compound	system	theory	remark	distance between the manganese solute and its closest silicon neighbor [Å]	distance between the manganese solute and its closest carbon neighbor [Å]	distance between the manganese solute and its closest molybdenum neighbor [Å]	Mn solute charge from Bader analysis [e]	atomic magnetic moment of the Mn solute, Hirshfeld partitioning [μ_B]	Mn solute Voronoi volume [Å³]
Mn substituting for Si at the coincidence interface of tetragonal MoSi2(110) with Si-terminated 3C-SiC(111)	most stable site, one solute atom per 0.71 nm², matched at 4:9 surface cells, rotated by 0.1°, SiC strained by -2% and -2.3%	r2SCAN	an idealized interface, with no sites tried inside the SiC	2.57	2.60	2.66	0.59	3.34	14.2